NaTaN2 (I-42d) by TASK => m$_{e}$* 0.65 m_e
CsC$_{2}$N$_{5}$ (#15) by r²SCAN (remark: doubtful) => m$_{e}$* 5.14 m_e
Pb$_{6}$S$_{2}$SeTe$_{3}$ (#12) by vdW-DF2 (remark: doubtful) => m$_{e}$* 0.14 m_e
cesium lanthanum tin fluoride (CsLaSnF$_{6}$) (#150) by rSCAN => m$_{e}$* 1.86 m_e
MgCd2S2Te (P3m1) by r²SCAN => m$_{e}$* 0.17 m_e
ordered Mg$_{0.5}$Cd$_{0.5}$I$_{2}$ (#10) by LDA => m$_{e}$* 0.33 m_e
ZrSe$_{2}$ (zirconium diselenide) (#186), freestanding sheet, 4 monolayers by HSE12 => m$_{e}$* 0.38 m_e
CuMoO4 (Cmcm) by HSE03 => m$_{e}$* 3.35 m_e
Sr2MoW3S12 (C2) by GGA-PBEsol => m$_{e}$* 0.45 m_e
nickel vanadium fluoride (NiV$_{2}$F$_{12}$) (#2), freestanding sheet, 1L by r²SCAN (remark: doubtful) => m$_{e}$* 7.17 m_e
ordered Fr$_{2}$KI$_{2.5}$Cl$_{0.5}$ (#164) by r²SCAN => m$_{e}$* 0.36 m_e
CsZnAgS2 (Cmme) by r2SCAN-L => m$_{e}$* 0.39 m_e
ordered CdS$_{0.2}$Se$_{0.2}$Te$_{0.6}$ (#8) by HISS => m$_{e}$* 0.12 m_e
Hf$_{2}$ZrS$_{2}$Se$_{4}$ (#12), freestanding sheet, 1L by HSE06+D3 (remark: doubtful) => m$_{e}$* 0.37 m_e
magnesium yttrium copper phosphide (MgYCuP$_{2}$) (#156) by rVV10 => m$_{e}$* 0.48 m_e
K$_{2}$MnI$_{2}$Cl$_{4}$ (#139) by r²SCAN (remark: doubtful: the gap is so narrow that the bands may be inverted) => m$_{e}$* 0.50 m_e